Calculated properties

Calculations on a free-standing HfO₂ slab (parent phase: monoclinic P21/c, orientation: (100), cation layers: 6) (adsorbate: O as peroxide, atoms added per face per cell: 1, cell area: 27 Å²) with r2SCAN+rVV10 (remark: the same calculation in HSE06 missed its lab check; the k-mesh can miss a band edge) yield a bulk-referenced ionization potential on the side with the higher vacuum level of 9.04 eV and an ionisation energy I from bulk E_v at the face with lower E_vac of 8.13 eV.

Calculations on a Si atom (in C3H9Si; bonded to 3 C, and to N of the surface) of the adsorbed product of the step N-H* + SiMe3(NMe2) → N-SiMe3* + HNMe2 on (NH₂ + H)/GaN(10-10) (one Ga-NH₂ bond per top Ga, one N-H bond per top N) (1.01 nm⁻² coverage) with HSE06 ΔSCF on r2SCAN+rVV10 geometries (remark: not checked against measurements; the product may have lower forms) yield a Si 2p3/2 core-level shift relative to Si bonded to N and 3 C in gas-phase SiMe3(NMe2) of -1.21 eV.

With DD-RSH-CAM, we obtain for Ge on As's site in In3AlAs4 (P-43m) (an ordered alloy) (remark: not converged with the cell's size; this method missed its lab check on levels) a zero-phonon transition energy for electron capture by the q = 0 defect of 0.95 eV, a relaxation energy for electron capture in charge state 0 of 0.22 eV, a mean phonon energy E_ph for capture of an electron by the 0 charge state of 22 meV, a lower bound on the Huang–Rhys factor S for electron capture in charge state 0 of 9.9, a configuration-coordinate crossing-point barrier for electron capture by the 0 charge state of 0.62 eV and a vertical emission energy for radiative electron capture by the 0 state of 0.73 eV.

With PBEsol ΔSCF on HSE06 geometries, we obtain for an O atom (bonded to 2 Zr at 2.04 to 2.16 Å and 1 Hf at 2.07 Å; 2.4 Å from the defect's centre; 2.9 Å into the orthorhombic Hf0.5Zr0.5O2 from the interface) at an O vacancy (charge 0; 1.8 Å into the orthorhombic Hf0.5Zr0.5O2 from the interface) in a stack of orthorhombic Hf₀.₅Zr₀.₅O₂(100)/amorphous SiO₂ stack (remark: atoms' shifts narrowly missed their lab check; one small model of the interface; the alloy is an ordered stand-in) a core-level O 1s binding-energy shift (relative to the mean line inside the orthorhombic Hf0.5Zr0.5O2 without the defect) of -0.28 eV, an initial-state part of the O 1s shift (relative to the mean line inside the orthorhombic Hf0.5Zr0.5O2 without the defect) of -0.19 eV and an O 1s ΔBE, final-state part (ref. mean line inside defect-free o-Hf₀.₅Zr₀.₅O₂) of -0.09 eV.

Calculations on AlN (wurtzite), B content 16.7% of cation sites ((0001) epitaxial film, +1% biaxial strain, alloy modeled by one Al₄₀B₈N₄₈ SQS) with DFT (LDA) (remark: not checked against measurements) yield a piezoelectrically stiffened longitudinal sound velocity along the c axis of 11.01 km/s.

Calculations on the surface reaction Al(CH₃CH(CH₂)CH₃)3Br(ads) → Al(CH₃CH(CH₂)CH₃)2Br(ads) + CH₃CH(CH₂)CH₃(ads) on aluminum-terminated Al₃Ta(110) with r2SCAN+rVV10//rev-vdW-DF2 (remark: this method puts whole depositions too far uphill) yield a reaction energy for separately adsorbed reactants and products of -0.61 eV.

Calculations on a Ga atom (bonded to 4 O; 3.35 Å from the defect) at an O vacancy holding two H (charge 0; as two H on metals; the missing O was bonded to 3 In and 1 Zn; nearest metals In at 1.8 Å, Zn at 2.0 Å, In at 2.2 Å, In at 2.6 Å and Ga at 3.5 Å) in amorphous InGaZnO4 with DFT-r2SCAN (remark: not checked against measurements; a learned potential made the glass; includes a lasting rearrangement of the glass; with the core hole its sign may differ) yield a Ga 1s BE shift (initial state only) vs. mean Ga BE of the defect-free film of 0.21 eV and a Ga 1s binding energy shift in the initial-state approximation, relative to the same atom without the defect of -0.17 eV.

Calculations on (Ga, Ta) co-doped monoclinic Hf₀.₅Zr₀.₅O₂ (P21/c) with 12.5% Ga and 12.5% Ta on the cation sites (cell and ions relaxed to zero stress, single Hf₁₂Zr₁₂Ga₄Ta₄O₆₄ SQS cell) with r2SCAN+rVV10 yield an average dynamical charge of Ga, Born (transverse) of 3.62 e, an average dynamical charge of Hf, Born (transverse) of 5.20 e, an average dynamical charge of Zr, Born (transverse) of 5.26 e, an average dynamical charge of Ta, Born (transverse) of 6.19 e and an average dynamical charge of O, Born (transverse) of -2.57 e.

Calculations on a free-standing [110] NW (diameter 0.98 nm) of platinum (Fm-3m) (14 atoms in one repeat length) with PBEsol + non-self-consistent spin-orbit coupling yield a N(E_F) of 1.94 states/(eV atom).

With RPBE on r2SCAN+rVV10 geometries, we obtain for Co adatom on freestanding pristine 1H-WSe₂ monolayer, biaxially stretched by 4% (remark: the same calculation in r2SCAN+rVV10 missed its lab check) a depth of the deepest binding site below the free-atom energy (positive if bound) of 1.99 eV and an E_TS − E_free atom for penetration through the sheet of -1.09 eV.

Calculations on the reaction C4H12NOSi* + H* → C4H13NOSi at a full inhibitor layer of bis(dimethylamino)dimethylsilane (bound by SiMe2(NMe2)2 + H* → SiC4H12N* + C2H7N; 2.1 per nm²) on a-SiO₂ with an OH site density of 4.1 sites/nm² (surface cell area 1.45 nm²) with HSE06-D3(BJ)//r2SCAN+rVV10 (remark: r2SCAN+rVV10 missed its lab check on layers' densities and losses; one patch of a glass that a learned potential made; the slab has a lower form) yield an E_rxn, separated final state of 2.44 eV.

With DFT-r2SCAN, we obtain for the 4H polytype of SiC (P6₃mc) with nitrogen substituted for 6.25% of its silicon atoms (3.0×10²¹ dopants per cm³) (ordered array of neutral impurities on quasi-cubic (k) sites, 4 nearest-neighbor C, pure host's r2SCAN lattice, local symmetry C_1h, spin-orbit coupling neglected) (remark: not checked against measurements; another form is close in energy, and other methods may prefer it; one dopant per cell can't show mixed charge states) a number of free charge carriers in the host bands per impurity atom of 0.00.